DFT results

| Compound | Case | Method | Remark | Isotropic ¹H hyperfine coupling [MHz] | Principal ¹H hyperfine value (smallest in size) [MHz] | Principal ¹H hyperfine value (middle in size) [MHz] | Principal ¹H hyperfine value (largest in size) [MHz] |
|---|---|---|---|---|---|---|---|
| InGaZnO4 in a low-density amorphous state at 4.75 g/cm³ | H atom (neighbours Ga at 1.63 Å (which has 3 O), Zn at 1.74 Å (3 O); nearest O at 2.71 and 2.77 Å) at an O vacancy holding one H (charge 0; as H on metal; the missing O was bonded to 2 Ga and 1 Zn; nearest metals Zn at 1.7 Å, Ga at 1.7 Å, Ga at 2.7 Å, Ga at 3.6 Å and In at 3.8 Å) | HSE06 on r2SCAN geometries | not checked against measurements; a learned potential made the glass; it may ionize in a larger cell; this form is never the stable one in HSE06 | 7.5 | 6.5 | 6.9 | 9.1 |